{"compound": "Cl→Al substitution (Cl in place of Al) at the Σ3 (111)[1-10] symmetric tilt GB in CsCl-structure RuAl", "system": "area per solute atom of 0.62 nm²", "method": "RPBE", "remark": "not checked against measurements; the fracture surfaces are metastable", "change in ideal work of separation per segregant atom, Rice-Wang thermodynamic model, segregant at its most favourable site on either fracture surface (negative if embrittling) [eV]": -3.67}
{"compound": "O at the coincidence-site interface joining Mo(110) to TiN(001)", "system": "0.84 nm² of interface per solute atom, surface cell ratio 12:10, relative rotation 26.2°, residual TiN strain -1.9% / -4.1%", "method": "r²SCAN", "remark": "this method missed its lab check; an idealized interface, with no sites tried inside the TiN; the fracture surfaces are metastable", "Rice-Wang change in work of separation per solute atom, solute on the TiN fracture surface (negative if embrittling) [eV]": -0.50, "change in ideal work of separation per unit area on solute segregation, solute remaining on the TiN surface [J/m²]": -0.10}
{"compound": "Al segregated at the Σ5 (310)[001] symmetric tilt grain boundary in bcc Mo", "system": "area per solute atom of 0.78 nm²", "method": "r²SCAN", "remark": "only its sign was checked against measurements", "change in ideal work of separation per segregant atom, Rice-Wang thermodynamic model, segregant at its most favourable site on either fracture surface (negative if embrittling) [eV]": -1.09, "change in ideal work of separation per area, solute in its most stable free-surface site on either side [J/m²]": -0.22}
{"compound": "P_Si at the Σ11 (113)[1-10] symmetric tilt grain boundary in CaF2-type CoSi2", "system": "area per solute atom of 0.94 nm²", "method": "r²SCAN", "remark": "not checked against measurements; the host has moments that may be an artifact; the fracture surfaces are metastable", "Rice-Wang embrittlement energy per solute atom, signed negative for embrittlers and positive for cohesion enhancers, solute not redistributed after cleavage [eV]": -0.35, "ΔW_sep (solute at its as-cleaved surface site) [J/m²]": -0.06, "free-surface segregation energy ΔE_seg^FS in CoSi2, relative to the solute on a substitutional bulk site, with the solute where cleavage leaves it (negative = segregation favored) [eV]": -0.60}